r²SCAN+rVV10 gives the reaction B(CH3)3(g) → B(CH3)2* + CH3* (dissociative adsorption) at two bonded surface atoms (bare Si and bare Si) on otherwise H-passivated Si(110) surface (1.25 nm² cell) (remark: this method missed its lab check on barriers) an activation energy with respect to the adsorbed reactant of 0.22 eV, an energy of the transition state above the separated reactants of -0.11 eV, a reverse barrier of 1.86 eV and an energetic span δE, max(E_j − E_i) with state j after state i of 0.22 eV. RPBE//r²SCAN+rVV10 gives the etch step (*NH)(*O)2SiF + HF(g) + HF(g) → (*O)2SiF2···*NH2 + HF(g) (HF adding across the Si-N back bond, with a second HF as the proton's relay; NH in place of one of the site's O neighbours) on α-cristobalite SiO2(101) with a single-silanol density of 4.9 × 10^14 cm⁻² (1.63 nm² cell) (remark: r2SCAN+rVV10 missed its lab check on barriers) a reaction barrier with respect to the adsorbed reactant of 0.64 eV, a ΔE_TS (relative to the separated reactants) of 0.06 eV and a backward barrier from the adsorbed product state of 0.28 eV. rev-vdW-DF2//r²SCAN+rVV10 predicts that the reaction Cl* + H* → HCl(g) (recombinative desorption) at the two atoms of one dimer (Si-Cl and Ge-H) on otherwise bare Si(001)-(2×1) (2.36 nm² cell) (remark: r2SCAN+rVV10 missed its lab check on barriers; a lower path may exist; no saddle was found) has an activation energy barrier (E_a) of 2.16 eV.